- KI2 (R-3m): HSE06 calculated E_g (direct) 2.096 eV
- SrCaPt2Ga2 (P-3m1): LDA (VWN) D(E) averaged from about 0.2 eV below to about 0.2 eV above E_F 0.578 states/eV per atom
- Ti6ReMoNi4 (I4/mmm): SOGGA volume per atom 14 Å^3/atom
- PbHg4SeTe4 (R3m): HSE06 calculated E_g (direct) 0.342 eV
- La2ScGa2 (Immm): PBEsol polycrystalline longitudinal sound velocity 3.763 km s⁻¹, polycrystalline shear wave velocity 1.942 km s⁻¹, Debye temperature derived from elastic moduli 219.8 K
- CuHg2GaS4 (I-4): PET-OMAD-S (machine-learned potential) second-order elastic constant C44 32.02 GPa, highest zone-center phonon frequency of the computed cell 332.9 cm-1, ν_VRH 0.357, polycrystalline longitudinal sound velocity 3.922 km s⁻¹, polycrystalline shear wave velocity 1.849 km s⁻¹, Debye temperature derived from elastic moduli 222.9 K
- W2CSi (Pmn21): r²SCAN calculated E_g 0.0 eV
- FeGaSi (F-43m), with the lattice vectors of FeGaGe: rSCAN spin polarization near E_F -25.60 %, largest local spin magnetic moment μ_spin 1.872 Bohr magnetons